Q: What does PET-OMAD-S (machine-learned potential) give for SrC$_{2}$N$_{2}$S$_{2}$ (space group C2/c) (-3% (001) biaxial strain, out-of-plane dimension fixed)?
A: The energy relative to the unstrained cell is 8.174 meV/atom and the mean in-plane stress, positive in tension is -2.462 GPa.

Q: What does PET-MAD-S 1.6 (machine-learned potential) give for Nb$_{2}$RbO$_{5}$ (space group Cmmm) (-2.25% (001) biaxial strain)?
A: The energy relative to the unstrained cell is 16.57 meV/atom and the mean in-plane stress, positive in tension is -9.700 GPa.